Task: estimate the r2SCAN result for MnFeSb (Pnma).
Answer: principal component of the electric field gradient at the antimony site -5.29 ×10²¹ V/m², electric field gradient asymmetry η at the antimony nucleus 0.66, Sb quadrupolar coupling magnitude 69.5 MHz and highest Sb NQR frequency 19.4 MHz

Task: estimate the r2SCAN result for Zr3In3Al2 (P-62m).
Answer: principal component of the electric field gradient at the zirconium site -11.5 ×10²¹ V/m², electric field gradient asymmetry η at the zirconium nucleus 0.30, Zr quadrupolar coupling magnitude 49.0 MHz, highest Zr NQR frequency 14.4 MHz, principal component of the electric field gradient at the indium site -8.11 ×10²¹ V/m² and electric field gradient asymmetry η at the indium nucleus 0.12

Task: estimate the r2SCAN result for YSc₂Al (Immm, no. 71).
Answer: principal component of the electric field gradient at the yttrium site 4.56 ×10²¹ V/m², electric field gradient asymmetry η at the yttrium nucleus 0.67, principal component of the electric field gradient at the scandium site 2.01 ×10²¹ V/m², electric field gradient asymmetry η at the scandium nucleus 0.40, Sc quadrupolar coupling magnitude 10.7 MHz and highest Sc NQR frequency 2.25 MHz

Q: What does r2SCAN give for HfRu₃Al₂ (P4/mmm, no. 123)?
A: The principal component of the electric field gradient at the hafnium site is -2.34 ×10²¹ V/m², the electric field gradient asymmetry η at the hafnium nucleus is 0.00, the Hf quadrupolar coupling magnitude is 190 MHz, the highest Hf NQR frequency is 40.8 MHz, the principal component of the electric field gradient at the aluminum site is -0.48 ×10²¹ V/m² and the electric field gradient asymmetry η at the aluminum nucleus is 0.00.

Q: What does r2SCAN give for Pt2CuSi4 (R-3m)?
A: The principal component of the electric field gradient at the copper site is -5.50 ×10²¹ V/m², the electric field gradient asymmetry η at the copper nucleus is 0.00, the Cu quadrupolar coupling magnitude is 29.2 MHz and the highest Cu NQR frequency is 14.6 MHz.

Q: What does r2SCAN give for PdAuO2 (P63/mmc)?
A: The principal component of the electric field gradient at the oxygen site is 1.10 ×10²¹ V/m², the electric field gradient asymmetry η at the oxygen nucleus is 0.00, the O quadrupolar coupling magnitude is 0.682 MHz and the highest O NQR frequency is 0.204 MHz.

Q: What does r2SCAN+rVV10 give for C₁₂H₁₁N₅O (P2₁, no. 4)?
A: The principal component of the electric field gradient at the oxygen site is -24.8 ×10²¹ V/m², the electric field gradient asymmetry η at the oxygen nucleus is 0.96, the O quadrupolar coupling magnitude is 15.3 MHz and the highest O NQR frequency is 4.09 MHz.

Q: What does r2SCAN give for glaserite-type K₃HoV₂O₈?
A: The principal component of the electric field gradient at the vanadium site is -2.78 ×10²¹ V/m², the electric field gradient asymmetry η at the vanadium nucleus is 0.00, the V quadrupolar coupling magnitude is 3.49 MHz and the highest V NQR frequency is 0.748 MHz.

Q: What does r2SCAN give for Ca₂Ir₂Sn (Immm, no. 71)?
A: The principal component of the electric field gradient at the calcium site is -3.45 ×10²¹ V/m², the electric field gradient asymmetry η at the calcium nucleus is 0.60, the Ca quadrupolar coupling magnitude is 3.40 MHz, the highest Ca NQR frequency is 0.702 MHz, the principal component of the electric field gradient at the tin site is 23.4 ×10²¹ V/m² and the electric field gradient asymmetry η at the tin nucleus is 0.74.

Task: estimate the r2SCAN+rVV10 result for SnSeS (C2/m).
Answer: principal component of the electric field gradient at the tin site 0.70 ×10²¹ V/m², electric field gradient asymmetry η at the tin nucleus 0.75, principal component of the electric field gradient at the selenium site -7.57 ×10²¹ V/m², electric field gradient asymmetry η at the selenium nucleus 0.36, principal component of the electric field gradient at the sulfur site -5.67 ×10²¹ V/m² and electric field gradient asymmetry η at the sulfur nucleus 0.14

Task: estimate the r2SCAN+rVV10 result for ScPSe3 (R-3).
Answer: principal component of the electric field gradient at the selenium site 43.0 ×10²¹ V/m² and electric field gradient asymmetry η at the selenium nucleus 0.06

Q: What does r2SCAN+rVV10 give for Hg₂AsF₃ (P1̄, no. 2)?
A: The principal component of the electric field gradient at the arsenic site is -26.0 ×10²¹ V/m², the electric field gradient asymmetry η at the arsenic nucleus is 0.04, the As quadrupolar coupling magnitude is 195 MHz and the highest As NQR frequency is 97.8 MHz.

Q: What does r2SCAN give for LaSc₃Pt₂ (Pmc2₁, no. 26)?
A: The principal component of the electric field gradient at the lanthanum site is 10.6 ×10²¹ V/m², the electric field gradient asymmetry η at the lanthanum nucleus is 0.11, the La quadrupolar coupling magnitude is 53.0 MHz and the highest La NQR frequency is 11.3 MHz.

Q: What does r2SCAN+rVV10 give for Ti2At3Cl3 (P-62m)?
A: The principal component of the electric field gradient at the titanium site is -7.85 ×10²¹ V/m², the electric field gradient asymmetry η at the titanium nucleus is 0.02, the Ti quadrupolar coupling magnitude is 46.9 MHz, the highest Ti NQR frequency is 10.0 MHz, the principal component of the electric field gradient at the astatine site is 48.0 ×10²¹ V/m² and the electric field gradient asymmetry η at the astatine nucleus is 0.83.

Q: What does r2SCAN give for Au₅In₄Ga (P1, no. 1)?
A: The principal component of the electric field gradient at the gallium site is 6.15 ×10²¹ V/m², the electric field gradient asymmetry η at the gallium nucleus is 0.39, the Ga quadrupolar coupling magnitude is 25.4 MHz and the highest Ga NQR frequency is 13.0 MHz.

Task: estimate the r2SCAN result for La₂MoO₆ (I4₁/acd, no. 142).
Answer: principal component of the electric field gradient at the lanthanum site 6.25 ×10²¹ V/m², electric field gradient asymmetry η at the lanthanum nucleus 0.44, La quadrupolar coupling magnitude 31.2 MHz, highest La NQR frequency 6.54 MHz, principal component of the electric field gradient at the molybdenum site -10.3 ×10²¹ V/m² and electric field gradient asymmetry η at the molybdenum nucleus 0.00

Task: estimate the r2SCAN result for KAgSeF6 (P312).
Answer: principal component of the electric field gradient at the potassium site 0.32 ×10²¹ V/m², electric field gradient asymmetry η at the potassium nucleus 0.00, K quadrupolar coupling magnitude 0.468 MHz, highest K NQR frequency 0.234 MHz, principal component of the electric field gradient at the silver site 5.44 ×10²¹ V/m² and electric field gradient asymmetry η at the silver nucleus 0.00

Q: What does r2SCAN+rVV10 give for C₈H₁₄O₂N₂ (P1̄, no. 2)?
A: The principal component of the electric field gradient at the oxygen site is -13.1 ×10²¹ V/m², the electric field gradient asymmetry η at the oxygen nucleus is 0.57, the O quadrupolar coupling magnitude is 8.13 MHz, the highest O NQR frequency is 2.31 MHz, the principal component of the electric field gradient at the nitrogen site is -6.79 ×10²¹ V/m² and the electric field gradient asymmetry η at the nitrogen nucleus is 0.40.

Q: What does r2SCAN+U+rVV10 give for Cu₂PdF₈ (C2/m, no. 12)?
A: The principal component of the electric field gradient at the copper site is -20.4 ×10²¹ V/m², the electric field gradient asymmetry η at the copper nucleus is 0.83, the Cu quadrupolar coupling magnitude is 109 MHz and the highest Cu NQR frequency is 60.3 MHz.

Q: What does r2SCAN give for Ni₃ZnGa₃ (R3̄m, no. 166)?
A: The principal component of the electric field gradient at the nickel site is 1.76 ×10²¹ V/m², the electric field gradient asymmetry η at the nickel nucleus is 0.89, the Ni quadrupolar coupling magnitude is 6.91 MHz, the highest Ni NQR frequency is 3.88 MHz, the principal component of the electric field gradient at the zinc site is 6.22 ×10²¹ V/m² and the electric field gradient asymmetry η at the zinc nucleus is 0.00.

Task: estimate the r2SCAN+rVV10 result for In₂SiSeS₂ (C2/m, no. 12).
Answer: principal component of the electric field gradient at the silicon site 1.85 ×10²¹ V/m², electric field gradient asymmetry η at the silicon nucleus 0.96, principal component of the electric field gradient at the selenium site 19.1 ×10²¹ V/m² and electric field gradient asymmetry η at the selenium nucleus 0.39

Task: estimate the r2SCAN result for Mo2NiRh6 (C2/m).
Answer: principal component of the electric field gradient at the molybdenum site -0.24 ×10²¹ V/m², electric field gradient asymmetry η at the molybdenum nucleus 1, Mo quadrupolar coupling magnitude 0.126 MHz, highest Mo NQR frequency 0.033 MHz, principal component of the electric field gradient at the nickel site 2.14 ×10²¹ V/m² and electric field gradient asymmetry η at the nickel nucleus 0.59

Q: What does r2SCAN give for K2NaBrF2 (P4/mmm)?
A: The principal component of the electric field gradient at the fluorine site is 0.72 ×10²¹ V/m² and the electric field gradient asymmetry η at the fluorine nucleus is 0.54.

Task: estimate the r2SCAN+rVV10 result for LaYGeCl2 (P3m1).
Answer: principal component of the electric field gradient at the lanthanum site 3.44 ×10²¹ V/m², electric field gradient asymmetry η at the lanthanum nucleus 0.00, La quadrupolar coupling magnitude 17.1 MHz, highest La NQR frequency 3.67 MHz, principal component of the electric field gradient at the yttrium site 2.74 ×10²¹ V/m² and electric field gradient asymmetry η at the yttrium nucleus 0.00